Ba2SOCl2 (C2), on the lattice of Ca2SOCl2
functional: HSE12s
computed smallest direct gap: 4.007 eV
hole mass (harmonic mean over directions): 1.725 m_e

tetragonal GdPd2Si2 (I4/mmm), uniaxial strain ∥ [001]: -4.5%, transverse dimensions constant
functional: GGA-PBEsol
density of states within about 0.2 eV of the Fermi level: 0.471 states/eV per atom
spin polarisation near the Fermi level: -11.68 %
largest spin moment on one atom: 7.002 μB
energy relative to the unstrained cell: 26.63 meV/atom
uniaxial stress, positive in tension: -11.71 GPa

tetragonal Ag2CuRu2 (I4/mmm)
functional: RPA@r2SCAN
formation energy: 0.24 eV/atom

tetragonal Ru2N (I41/amd)
functional: GGA-PBEsol
volume: 11.1 Å³/atom

tetragonal Y2Mn3CoSi4 (P-4m2)
functional: GGA-PBEsol
density of states within about 0.2 eV of the Fermi level: 0.700 states/eV per atom
spin polarisation near the Fermi level: -42.77 %
shear modulus (Hill average): 75.13 GPa
Young's modulus (Hill average): 192.7 GPa
elastic constant C11: 217.4 GPa
elastic constant C12: 117.1 GPa

rhombohedral Nb2Co3Cu (R-3m), (10-10) in-plane biaxial strain of +2%, no out-of-plane cell relaxation
functional: HSE
density of states within about 0.2 eV of the Fermi level: 0.586 states/eV per atom
energy relative to the unstrained cell: 16.34 meV/atom
mean in-plane stress, positive in tension: 9.913 GPa

orthorhombic Y2ScBN4 (Pmmm)
functional: GGA-PBEsol
formation energy: -0.72 eV/atom

cubic Cs2KVCl6 (Fm-3m)
functional: MS2
remark: doubtful: it includes the strain energy of another functional's geometry
formation energy: -1.88 eV/atom